DFT results

At the PET-OMat-S (machine-learned potential) level, orthorhombic Ru2SrBaO6 (#44) (under uniaxial strain of -0.75% in the [001] direction) shows an E_strained − E_unstrained of 0.443 meV atom⁻¹ and a tension-positive uniaxial stress of -1.460 GPa. At the PBEsol level, alpha-YPS (#2) (under uniaxial strain of -0.5% in the [001] direction) shows an E_strained − E_unstrained of 0.151 meV atom⁻¹ and a tension-positive uniaxial stress of -0.805 GPa. According to PBEsol, trigonal GaIn5P3Sb3 (#156) (under uniaxial strain of +2.4% in the [0001] direction) has an E_strained − E_unstrained of 4.546 meV atom⁻¹ and a tension-positive uniaxial stress of 2.130 GPa. According to rev-vdW-DF2, SnPbSeTe (P4/nmm) (-1.5% biaxial strain in the (001) plane) (remark: doubtful) has an E_strained − E_unstrained of 6.042 meV atom⁻¹. At the rigid-ion Morse (force field) level, orthorhombic calcium scandium oxide (#62) (+4.5% strain along the [010] axis, no transverse cell relaxation) shows an E_strained − E_unstrained of 22.62 meV atom⁻¹ and a tension-positive uniaxial stress of 12.96 GPa. According to PET-OMat-S (machine-learned potential), CrTi2HfN4 (Cmmm) (+0.5% uniaxial strain along [010]) has an E_strained − E_unstrained of 0.321 meV atom⁻¹ and a tension-positive uniaxial stress of 2.105 GPa. At the r2SCAN level, tetragonal Al2Ga2Lu (#139) (biaxial ε∥ = +2%, (001) plane) (remark: doubtful) shows an E_strained − E_unstrained of 5.900 meV atom⁻¹. At the PET-OMat-S (machine-learned potential) level, tetragonal In8PdCe2 (#123) (+3% strain along the [100] axis, no transverse cell relaxation) shows an E_strained − E_unstrained of 6.596 meV atom⁻¹ and a tension-positive uniaxial stress of 2.694 GPa. According to PET-OMat-S (machine-learned potential), Hf2Ir2Co2InGa (P-4m2) (+2% biaxial strain in the (001) plane) has an E_strained − E_unstrained of 10.08 meV atom⁻¹ and an avg. in-plane stress (+ = tension) of 5.243 GPa. According to rev-vdW-DF2, monoclinic BiAs2InSe2Te4 (#6) (biaxial ε∥ = +1.5%, (001) plane) has an E_strained − E_unstrained of 2.556 meV atom⁻¹ and an avg. in-plane stress (+ = tension) of 0.939 GPa. According to CHGNet 0.3.0 (machine-learned potential), V2WN3 (P3) (+2% biaxial strain in the (0001) plane, other dimensions held) has an E_strained − E_unstrained of 10.97 meV atom⁻¹ and an avg. in-plane stress (+ = tension) of 7.881 GPa. According to PET-MAD-S 1.6+D3(BJ) (machine-learned potential), monoclinic Bi2Sb2SeTe5 (#8) (applied [100]–[010] shear of +3%) has an E_strained − E_unstrained of 2.028 meV atom⁻¹ and a shearing stress of 0.659 GPa. According to MACE-MPA-0 (machine-learned potential), tetragonal Ga3CuLa (#107) (under uniaxial strain of +2% in the [110] direction) has an E_strained − E_unstrained of 1.979 meV atom⁻¹ and a tension-positive uniaxial stress of 1.592 GPa. According to r2SCAN+D3(BJ), Nb3TeI7 (P3m1) (+1.6% uniaxial strain along [11-20]) has an E_strained − E_unstrained of 1.872 meV atom⁻¹ and a tension-positive uniaxial stress of 1.208 GPa. According to HSE06, CdHg4Se3STe (C2221) (+2% biaxial strain in the (010) plane, other dimensions held) has an E_strained − E_unstrained of 7.484 meV atom⁻¹ and an avg. in-plane stress (+ = tension) of 1.929 GPa. At the rev-vdW-DF2 level, trigonal Pt2Hf2S3Se5 (#156) (under uniaxial strain of +2% in the [1-100] direction) shows an E_strained − E_unstrained of 3.276 meV atom⁻¹ and a tension-positive uniaxial stress of 2.403 GPa.